Formula, Case, Theory, Remark, "Infrared intensity (per cell, field normal to the surface) [km/mol]"
α-cristobalite SiO2(101) with 4.9 single silanols per nm², "band of the bend of OH bonded to Si (mixed with the bend of CH bonded to two C and Hf; the higher in wavenumber of 2 such; one mode per cell) at the reacting site after the step O-H* + Hf(MeCp)2Me(OMe) → O-Hf(MeCp)2(OMe)* + CH4, 1.6 nm² cell", r²SCAN+rVV10, not checked against measurements; the product may have lower forms, 120
dimerized Si(100)-(2×1) slab with one Si–NH2 and one Si–H bond per dimer (all Si–NH2 on the same side of the row), "band of the Si-H stretch of SiH bonded to three Si (3 modes per cell) at the reacting site after the step N-H* + HfCl4 → N-HfCl3* + HCl, computational cell 1.2 nm² in area", rev-vdW-DF2, not checked against measurements; the product may have lower forms, 25
β-Si3N4(0001) with 6.0 NH2 and 6.0 NH per nm², "band of the N-H stretch of weakly hydrogen-bonded NH bonded to two Si (one mode per cell) at the reacting site before the step N-H* + SiH3(NiPr2) → N-SiH3* + HNiPr2, 1.5 nm² cell", r²SCAN+rVV10, not checked against measurements, 11